Calculations on Tl2AgUBr8 (P2/m) with r²SCAN+U yield an E_form of -1.1 eV/atom.
With DFT (r2SCAN), we obtain for LiAu3Sn4 (No. 186) an E_form of -0.3 eV/atom.
Calculations on Y2RhPt (Amm2) with DFT (r2SCAN) yield an E_form of -1.1 eV/atom.
With DFT (r2SCAN), we obtain for SrZnOTe (No. 36) an E_form of -1.8 eV/atom.
With r²SCAN+rVV10, we obtain for ordered BaTe0.75Se0.25 (No. 65) an E_form of -2.2 eV/atom.
Calculations on YMnCoP2 (No. 119) with DFT (r2SCAN) yield an E_form of -1.0 eV/atom.
Calculations on Sc4Cu3Au (No. 47) with DFT (r2SCAN) yield an E_form of -0.4 eV/atom.
Calculations on Ni2TiSi (No. 63) with DFT (r2SCAN) yield an E_form of -0.7 eV/atom.